Computed values

At the r2SCAN+rVV10 shifted to the HSE06 gap level, C8H16Br4S4Sn (#63) shows a refractive index n_a at 589 nm of 2.06, a n (E ∥ b, λ = 589 nm) of 1.94 and a real part of the refractive index for E ∥ c at 589 nm of 2.13.

At the r2SCAN+rVV10 shifted to the HSE06 gap level, rubidium potassium lead bromide (RbKPbBr4) (#107) shows an ordinary-ray index of refraction at a wavelength of 589 nm of 2.04 and a real part of the refractive index for E ∥ c at 589 nm of 1.89.

According to r2SCAN+U shifted to the HSE06 gap, barium calcium cobalt oxide (Ba3CaCo2O8) (#164) has an ordinary-ray index of refraction at a wavelength of 589 nm of 2.08 and a real part of the refractive index for E ∥ c at 589 nm of 2.22.

At the r2SCAN+U shifted to the HSE06 gap level, AlCrNbO6 (P42nm) shows an ordinary-ray index of refraction at a wavelength of 589 nm of 2.79 and a real part of the refractive index for E ∥ c at 589 nm of 3.09.

At the r2SCAN+rVV10 shifted to the HSE06 gap level, SnF4 (P21/c) shows a refractive index at 589 nm at 9° to the c axis of 1.49, a n (E ∥ b, λ = 589 nm) of 1.50 and a refractive index at 589 nm for light polarized almost perpendicular to the bc plane of 1.54.

At the r2SCAN+U shifted to the HSE06 gap level, sodium lithium molybdenum fluoride (NaLiMoF6) (#15) shows a refractive index at 589 nm at 33° to the c axis of 1.51, an index of refraction at 33° to the a-axis for a wavelength of 589 nm of 1.56 and a n (E ∥ b, λ = 589 nm) of 1.57.

According to r2SCAN+U shifted to the HSE06 gap, GeMoO4 (#109) has an ordinary-ray index of refraction at a wavelength of 589 nm of 2.01 and a real part of the refractive index for E ∥ c at 589 nm of 1.92.

At the r2SCAN+rVV10 shifted to the HSE06 gap level, potassium yttrium plutonium selenide (K2YPuSe4) (#10) shows a n (λ = 589 nm, E nearly ⊥ ab) of 2.23, an index of refraction at 4° to the a-axis for a wavelength of 589 nm of 2.52 and a n (E ∥ b, λ = 589 nm) of 2.55.

According to r2SCAN shifted to the HSE06 gap, barium copper oxide (Ba2Cu3O5) (#65) has a refractive index n_a at 589 nm of 3.22, a n (E ∥ b, λ = 589 nm) of 2.63 and a real part of the refractive index for E ∥ c at 589 nm of 1.94.

According to r2SCAN shifted to the HSE06 gap, Bi3(Se2O5)(SeO3)3F (#4) has an index of refraction at 32° to the a-axis for a wavelength of 589 nm of 2.00, a n (E ∥ b, λ = 589 nm) of 2.02 and a refractive index at 589 nm at 39° to the c axis of 2.05.

At the r2SCAN+rVV10 shifted to the HSE06 gap level, KCdSbBr6 (#149) shows an ordinary-ray index of refraction at a wavelength of 589 nm of 2.16 and a real part of the refractive index for E ∥ c at 589 nm of 2.12.

At the r2SCAN+rVV10 shifted to the HSE06 gap level, Ba2TeSe (#160) shows an ordinary-ray index of refraction at a wavelength of 589 nm of 2.41 and a real part of the refractive index for E ∥ c at 589 nm of 2.51.

At the r2SCAN+rVV10 shifted to the HSE06 gap level, C15H13Br2MnN3 (#2) shows a refractive index at 589 nm at 49° to the c axis of 1.72, an index of refraction at 48° to the b-axis for a wavelength of 589 nm of 1.85 and an index of refraction at 55° to the a-axis for a wavelength of 589 nm of 2.02.

At the r2SCAN+rVV10 shifted to the HSE06 gap level, Ca(NH3BH3)2(BH4)2 (#41) shows a refractive index n_a at 589 nm of 1.63, a n (E ∥ b, λ = 589 nm) of 1.62 and a real part of the refractive index for E ∥ c at 589 nm of 1.65.

At the r2SCAN+U shifted to the HSE06 gap level, potassium copper manganese chloride (K2CuMnCl6) (#139) shows an ordinary-ray index of refraction at a wavelength of 589 nm of 3.00 and a real part of the refractive index for E ∥ c at 589 nm of 2.63.

At the r2SCAN shifted to the HSE06 gap level, strontium scandium sulfide (SrSc2S4) (#63) shows a refractive index n_a at 589 nm of 2.74, a n (E ∥ b, λ = 589 nm) of 2.69 and a real part of the refractive index for E ∥ c at 589 nm of 2.73.

At the r2SCAN shifted to the HSE06 gap+SOC level, Tl2PbCl2F2 (I4/mmm) shows an ordinary-ray index of refraction at a wavelength of 589 nm of 2.09 and a real part of the refractive index for E ∥ c at 589 nm of 2.29.

According to r2SCAN+U shifted to the HSE06 gap, manganese indium oxide (Mn2InO5) (#55) has a refractive index n_a at 589 nm of 2.27, a n (E ∥ b, λ = 589 nm) of 2.43 and a real part of the refractive index for E ∥ c at 589 nm of 2.45.

At the r2SCAN shifted to the HSE06 gap level, lithium actinium platinum oxide (LiAc4PtO8) (#65) shows a refractive index n_a at 589 nm of 1.65, a n (E ∥ b, λ = 589 nm) of 2.17 and a real part of the refractive index for E ∥ c at 589 nm of 1.78.

According to r2SCAN shifted to the HSE06 gap, Mg2RhH5 (P4/nmm) has an ordinary-ray index of refraction at a wavelength of 589 nm of 2.65 and a real part of the refractive index for E ∥ c at 589 nm of 3.23.

According to r2SCAN+rVV10 shifted to the HSE06 gap, CdH2SCl2 (#36) has a refractive index n_a at 589 nm of 1.88, a n (E ∥ b, λ = 589 nm) of 1.85 and a real part of the refractive index for E ∥ c at 589 nm of 1.92.

At the r2SCAN+U shifted to the HSE06 gap level, magnesium iron tantalum oxide (Mg2FeTaO6) (#146) shows an ordinary-ray index of refraction at a wavelength of 589 nm of 2.10 and a real part of the refractive index for E ∥ c at 589 nm of 2.05.

At the r2SCAN+U+rVV10 shifted to the HSE06 gap level, vanadium(III) oxychloride (#59) shows a refractive index n_a at 589 nm of 2.09, a n (E ∥ b, λ = 589 nm) of 2.02 and a real part of the refractive index for E ∥ c at 589 nm of 2.00.

According to r2SCAN shifted to the HSE06 gap, silver palladium oxide (AgPdO2) (#98) has an ordinary-ray index of refraction at a wavelength of 589 nm of 2.32 and a real part of the refractive index for E ∥ c at 589 nm of 2.36.